{"compound": "amorphous Si69Ti13B11Al7 oxide", "method": "r2SCAN+rVV10", "remark": "a learned potential made the glass", "electronic dielectric constant": 2.46, "static dielectric constant": 5.20}
{"compound": "amorphous 40HfO₂·15.5La₂O₃·31SrO·13.5Al₂O₃", "method": "r2SCAN+rVV10", "remark": "a learned potential made the glass", "electronic dielectric constant": 3.64, "static dielectric constant": 17.8}
{"compound": "a-(SnO₂)₀.₆₉₁(In₂O₃)₀.₂₁₂(ZnO)₀.₀₉₇", "method": "r2SCAN+rVV10", "remark": "a learned potential made the glass", "electronic dielectric constant": 4.36, "static dielectric constant": 17.1}
{"compound": "amorphous 85.7SnO₂·9.7Al₂O₃·4.6In₂O₃", "method": "r2SCAN+rVV10", "remark": "a learned potential made the glass", "electronic dielectric constant": 4.05, "static dielectric constant": 13.4}
{"compound": "amorphous Al62Si21B17 oxynitride with 47% N", "method": "r2SCAN+rVV10", "remark": "a learned potential made the glass", "electronic dielectric constant": 3.37, "static dielectric constant": 8.97}
{"compound": "amorphous 75ZnO·25Ga₂O₃", "method": "r2SCAN+rVV10", "remark": "a learned potential made the glass", "electronic dielectric constant": 3.83, "static dielectric constant": 11.6}
{"compound": "a-Si₀.₅₃Mg₀.₃₉La₀.₀₈O₁.₂₄₁N₀.₂₁₉", "method": "r2SCAN+rVV10", "remark": "a learned potential made the glass", "electronic dielectric constant": 2.91, "static dielectric constant": 9.47}
{"compound": "a-Si₀.₄Y₀.₃₂Al₀.₂₈O₁.₃₈₉N₀.₂₀₈", "method": "r2SCAN+rVV10", "remark": "a learned potential made the glass", "electronic dielectric constant": 3.14, "static dielectric constant": 10.3}
{"compound": "amorphous 47.1Ta₂O₅·29.4ZrO₂·23.5TiO₂", "method": "r2SCAN+rVV10", "remark": "a learned potential made the glass", "electronic dielectric constant": 4.54, "static dielectric constant": 21.1}
{"compound": "a-(ZnO)₀.₅₉₅(SnO₂)₀.₃₂₄(In₂O₃)₀.₀₈₁", "method": "r2SCAN+rVV10", "remark": "a learned potential made the glass", "electronic dielectric constant": 4.30, "static dielectric constant": 14.3}
{"compound": "amorphous 60HfO₂·28ZrO₂·12SiO₂", "method": "r2SCAN+rVV10", "remark": "a learned potential made the glass", "electronic dielectric constant": 4.29, "static dielectric constant": 18.9}
{"compound": "a-Ge₁₃As₃₈Se₄₉", "method": "r2SCAN+rVV10", "remark": "a learned potential made the glass", "electronic dielectric constant": 8.39, "static dielectric constant": 12.2}